| crystal | space group | case | functional | remark | result |
|---|---|---|---|---|---|
| CdIn4As4S | R3m | at 300 K | r²SCAN+rVV10 | - | lattice thermal conductivity along the a axis 15 W/(m·K); b-direction phonon thermal conductivity kph 15 W/(m·K); lattice thermal conductivity κl in the c direction 12 W/(m·K) |
| Li2Cu2O(SO4)2 | P42 | - | r2SCAN | - | formation enthalpy -1.54 eV atom⁻¹ |
| AlCrS3 | Pnma, orthorhombic | - | r2SCAN | - | vibrational free energy at 50 K 51 meV per atom; vibrational free energy at 100 K 49 meV per atom; vibrational free energy at 200 K 39 meV per atom; vibrational free energy at 298 K 19 meV per atom; vibrational free energy at 600 K -80 meV per atom; vibrational free energy at 1000 K -269 meV per atom |
| CdCsN3O6 | R3, rhombohedral | electrons as charge carriers | r²SCAN+SOC | The electrons are so heavy that they may hop rather than move in bands, which the calculation assumes | S (900 K, doping 1e+18 cm⁻³) -900 μV/K; S (900 K, doping 1e+19 cm⁻³) -702 μV/K; S (900 K, doping 1e+20 cm⁻³) -503 μV/K; S (900 K, doping 1e+21 cm⁻³) -303 μV/K |